First-principles data

non-crystalline InGaZnO<sub>4</sub> formed by cooling at 3 kelvin per picosecond, O atom (bonded to 2 Ga and 2 Zn at 1.93 to 2.06 Å), quenched structure 4, no defects by LAK on r2SCAN geometries (remark: such values missed their lab check; a learned potential made the glass) → ¹⁷O quadrupolar coupling constant C_Q 3.07 MHz